Calculated properties

formula; space group; case; theory; remark; result
Al₂O₃/Ga-terminated GaAs(001); -; model's 26 Al atoms bonded to five O in the amorphous Al2O3 in a stack; PBEsol on HSE06 geometries; "atoms' shifts narrowly missed their lab check; one small model of the interface; the frozen core made Al's shifts 12% off in test molecules"; "mean initial-state ΔBE(Al 2p) relative to the a-Al₂O₃ interior average 0.07 eV; min. initial-state Al 2p CLS (vs. a-Al₂O₃ interior average) -0.87 eV; maximum initial-state Al 2p core-level shift relative to the mean line inside the amorphous Al₂O₃ 0.94 eV"
the reaction cyclo[C(CHC)CHCHCHCH]* → CHCHCHC(CH)CHC* on Ru(0001) precovered with 2.0 CN per nm²; -; 1.02 nm² cell; RPBE//rev-vdW-DF2; -; "E_a from the adsorbed reactant 1.09 eV; reverse activation barrier from the adsorbed product 0.47 eV; coverage-induced shift of the transition-state energy from its clean-surface value, both relative to the gas phase 0.11 eV"
LuRu; Pm-3m; -; RPBE + Boltzmann transport with electron-phonon scattering; the same calculation in r2SCAN missed its lab check on Hall coefficients for a constant mean free path; "ordinary low-field Hall coefficient R_H at 295 K (negative for electrons) 1.12 ×10⁻¹⁰ m³/C; 295 K carrier Hall mobility (phonon scattering only) 12 cm² V⁻¹ s⁻¹"
CH₃CH₂CH₂CH adsorbate on γ-phase TiAl(110) with Al termination; -; -; rev-vdW-DF2; this method missed its lab check; E_form using CH₄ gas and H₂ gas as references 2.40 eV